- Ca<sub>2</sub>La<sub>3</sub>Mg<sub>2</sub> (space group Cmmm): DFT (r2SCAN) resistivity times mean free path along worst axis 39.5 ×10⁻¹⁶ Ω m²
- Y<sub>3</sub>FeC<sub>3</sub> (space group Cmcm): r2SCAN + spin-orbit coupling orbital moments (spins along a, Fe) 0.032 μB
- amorphous AlN, Se on Al's site, mean over sites: hybrid DFT (HSE06) (remark: this method missed its lab check in oxides; a learned potential made the glass) vertical level above valence band (charge +2 to +1) 1.19 eV, vertical level below conduction band (charge +2 to +1) 2.31 eV, vertical level above valence band (charge +1 to 0) 3.32 eV, vertical level below conduction band (charge +1 to 0) 0.19 eV
- GdBi2O4I (space group P4/mmm): r2SCAN + spin-orbit coupling orbital moments (spins along c, Gd) 0.016 μB, orbital moments (spins along [110], Gd) 0.016 μB
- SrAu<sub>3</sub>Sc<sub>4</sub>O<sub>12</sub> (space group Im-3), Au-197 Mossbauer data: DFT (r2SCAN) quadrupole splitting (Au) -0.88 mm/s, field gradient Vzz (Au) -7.28 ×10²¹ V/m², field gradient's asymmetry (Au) 0.96
- Li<sub>2</sub>CaHgCl<sub>6</sub> (space group R3): DFT (r2SCAN) field gradient Vzz (Hg) 6.43 ×10²¹ V/m², field gradient's asymmetry (Hg) 0.00
- Zn2In2S5 (space group P63mc), holes: r2SCAN + spin-orbit coupling (remark: The undoped crystal's own electrons and holes change the coefficient by 10 μV/K or more up to 10¹⁹ per cm³ at 600 K and up to 10¹⁹ at 900 K, and the second set's often at heavier doping and lower temperature too. Those values, of which some even have their sign reversed, hang on the gap, and on giving electrons and holes the same relaxation time. r2SCAN usually makes a gap too narrow. HSE06 gives these bands a gap of 0.85 eV) highest power factor over relaxation time (300 K) 8.1 ×10¹⁰ W/(m K² s), highest power factor over relaxation time (600 K) 16 ×10¹⁰ W/(m K² s)
- C5H5N2NaO4 (space group P-1): r2SCAN+rVV10 shifted to the HSE06 gap Abbe number 5.0
- Mg<sub>2</sub>AgAu (space group P4/mmm), Au-197 Mossbauer data: DFT (r2SCAN) quadrupole splitting (Au) -0.28 mm/s, field gradient Vzz (Au) -2.66 ×10²¹ V/m², field gradient's asymmetry (Au) 0.00
- Ba4Pd2Au (space group I-42d): DFT (r2SCAN) field gradient Vzz (Au) -12.7 ×10²¹ V/m², field gradient's asymmetry (Au) 0.00, quadrupole coupling size (Au) 167 MHz, highest NQR line (Au) 83.7 MHz
- Ca<sub>3</sub>Ni<sub>3</sub>Si<sub>2</sub> (space group Pnma), neutral Ca vacancy (VCa), 4c site (0.14, 0.25, 0.43), under Ca-rich conditions: DFT (r2SCAN) defect formation energy 2.2 eV
- Sb<sub>3</sub>AsTe<sub>6</sub> (space group P2<sub>1</sub>/m): r2SCAN + spin-orbit coupling (remark: The undoped crystal's own electrons and holes change the coefficient by 10 μV/K or more up to 10¹⁹ per cm³ at 300 K, up to 10²⁰ at 600 K and up to 10²⁰ at 900 K, and the second set's often at heavier doping and lower temperature too. Those values, of which some even have their sign reversed, hang on the gap, and on giving electrons and holes the same relaxation time. r2SCAN usually makes a gap too narrow. HSE06 gives these bands a gap of 0.28 eV) undoped Seebeck coefficient (third, 300 K) 30 μV/K, undoped Seebeck coefficient (third, 600 K) 26 μV/K
- Ga4Sb3As (space group I-42m), Sb vacancy, site 4d at 0 0.5 0.25: hybrid DFT (HSE06) transition level above valence band (+1/-1) 0.37 eV, transition level below conduction band (+1/-1) 0.50 eV
- Sc<sub>5</sub>ZrC<sub>4</sub> (space group C2/m): DFT (r2SCAN) nearest neighbours (Sc–C) 2.24 Å, nearest neighbours (Zr–C) 2.37 Å
- CaMgGe<sub>2</sub>O<sub>6</sub> (space group C2/c), substitutional Al on the Ge site (AlGe), in the growth regime where the defect forms most readily: r2SCAN with HSE06 band edges formation energy with Fermi level at valence band top (charge 0) 2.26 eV, formation energy with Fermi level at valence band top (charge -1) 3.66 eV
- ZrAuGe (space group Pnma): DFT (r2SCAN) quadrupole coupling size (Au) 120 MHz, highest NQR line (Au) 62.3 MHz